## H6 Ni1 V2 [I4/mmm, No. 139]
r²SCAN results
net spin moment: 0.00 μB/atom

## Cs2PtI4Cl2 [C2/m]
r²SCAN results
net spin moment: 0.00 μB/atom

## C1 Fe1 Mo1 [Fdd2, No. 43]
r²SCAN results
net spin moment: 0.84 μB/atom

## Ag2 Al1 Pd1 [P2/m, No. 10]
r²SCAN results
net spin moment: 0.00 μB/atom

## Ag2 Mo3 Si5 [Cccm, No. 66]
r²SCAN results
net spin moment: 0.00 μB/atom

## Au2SbSe3 [P-3m1]
r2SCAN+rVV10 results
net spin moment: 0.00 μB/atom

## Bi1 Cu1 Ni2 O6 [C2/m, No. 12]
r2SCAN+U+rVV10 results
net spin moment: 0.00 μB/atom

## Co1 Cu1 Fe1 N4 Ni1 Sr2 [P21/m, No. 11]
r²SCAN results
net spin moment: 0.00 μB/atom